First-principles data

fluorite calcium fluoride, Al$_{\mathrm{Ca}}$ / hybrid DFT (HSE06) / nearest-neighbour distance d$_{NN}$ of Al (neighbour: F), charge +1 1.74 Å / displacement of Al from the lattice site in charge state +1 0.07 Å